r2SCAN+D3(BJ) gives S3W (space group Pbcn) (at p = 1 GPa) a calculated Eg^dir of 1.020 eV.